Simulation summary

compound, symmetry, functional, result
In₅N₂P₂As, No. 119, PET-OMAD-S (machine-learned potential), VRH shear modulus G 33.00 GPa; modulus of elasticity (Hill average) 87.27 GPa; elastic stiffness c11 141.6 GPa; elastic stiffness c12 40.45 GPa; elastic stiffness c13 66.58 GPa; elastic stiffness c33 106.6 GPa
CaCdAlSi₂, No. 156, MACE-MPA-0 (machine-learned potential), VRH shear modulus G 26.15 GPa; modulus of elasticity (Hill average) 66.54 GPa; elastic stiffness c11 85.56 GPa; elastic stiffness c12 30.76 GPa; elastic stiffness c13 29.13 GPa; elastic stiffness c33 88.73 GPa
ordered NaIn₀.₅Al₀.₅, No. 216, SevenNet-l3i5 (machine-learned potential), VRH shear modulus G 8.40 GPa; modulus of elasticity (Hill average) 22.97 GPa; elastic stiffness c11 34.09 GPa; elastic stiffness c12 26.21 GPa; elastic stiffness c44 13.87 GPa; Poisson's ratio (Voigt–Reuss–Hill average) 0.367
ordered GaTe₀.₅Se₀.₅, No. 156, PET-OMAD-S+D3(BJ) (machine-learned potential), VRH shear modulus G 21.80 GPa; modulus of elasticity (Hill average) 54.34 GPa; elastic stiffness c11 86.05 GPa; elastic stiffness c12 26.69 GPa; elastic stiffness c13 15.97 GPa; elastic stiffness c33 48.32 GPa